Simulation summary

We ran DFT (PBEsol) on ordered Hg0.2Cd0.8S [R3m] and found that its Debye temperature Θ_D from the average sound velocity is 204.7 K. We ran DFT (PBEsol) on RuSe2 [Pnnm] (on the lattice of FeSe2) and found that its Debye temperature Θ_D from the average sound velocity is 437.6 K. Experiment gives GaAs (F-43m) a Debye temperature of 350 K. When rock-salt gallium(III) arsenide [Fm-3m] is calculated with GFN1-xTB (tight binding), the Debye temperature Θ_D from the average sound velocity is 235.8 K. We ran DFT (PBEsol) on Hf2N2S [P6_3/mmc] and found that its Debye temperature Θ_D from the average sound velocity is 388.7 K. When lithium selenogallate [I-42d] is calculated with DFT (PBEsol), the Debye temperature Θ_D from the average sound velocity is 234.6 K. We ran AM05 on L12 Fe3Au and found that its Debye temperature Θ_D from the average sound velocity is 351.3 K. We ran DFT (PBEsol) on Zn2Cd3S4Te [I-4m2] and found that its Debye temperature Θ_D from the average sound velocity is 225.2 K. When SrPbTi2O6 [P4mm] is calculated with DFT (PBE), the Debye temperature Θ_D from the average sound velocity is 369.4 K. When Al3PAs2 [Imm2] is calculated with GFN1-xTB (tight binding), the Debye temperature Θ_D from the average sound velocity is 367.1 K. Experiment gives NbN (phase not stated) a Debye temperature of 309 K. When δ′-niobium mononitride [P6_3/mmc] is calculated with DFT (PBE), the Debye temperature Θ_D from the average sound velocity is 727.3 K. We ran r2SCAN meta-GGA on Heusler Co2FeGa and found that its Debye temperature Θ_D from the average sound velocity is 511.3 K. We ran CHGNet 0.3.0 (machine-learned potential) on CoVO4 [Cmmm] and found that its Debye temperature Θ_D from the average sound velocity is 391.6 K. We ran MACE-MPA-0 (machine-learned potential) on InGa3P4 [Cm] and found that its Debye temperature Θ_D from the average sound velocity is 359.1 K. In experiments on AlP (F-43m), the Debye temperature is 687 K (300 K). We ran BLYP on wurtzite AlP [P63mc] and found that its Debye temperature Θ_D from the average sound velocity is 554.2 K. When ordered PbZr0.5Ti0.5O3 [P4mm] is calculated with PET-OMat-S (machine-learned potential), the Debye temperature Θ_D from the average sound velocity is 312.7 K. We ran GFN1-xTB (tight binding) on ordered Al0.2Ga0.8As [I-4] and found that its Debye temperature Θ_D from the average sound velocity is 275.6 K.